MgZnTe2 (I-42d), -0.5% biaxial strain in the (110) plane by hybrid DFT (HSE06) → lowest optical phonon frequency at Γ (imaginary shown as negative) 56.80 cm^-1
VPd (Pm-3m) by DFT (PBEsol) (remark: doubtful: the cell is unstable against strain in DFT) → elastic tensor component C11 105.0 GPa, elastic tensor component C12 200.8 GPa, elastic tensor component C44 98.32 GPa
ordered CuIn0.5Al0.5Se2 (I-4), (001) in-plane biaxial strain of -0.75% by DFT (PBEsol) → lowest optical phonon frequency at Γ (imaginary shown as negative) 57.79 cm^-1
Al2PtIr (Fm-3m) by HISS (remark: doubtful: the cell is unstable against strain in DFT) → elastic tensor component C11 -17.43 GPa, elastic tensor component C12 359.1 GPa, elastic tensor component C44 118.7 GPa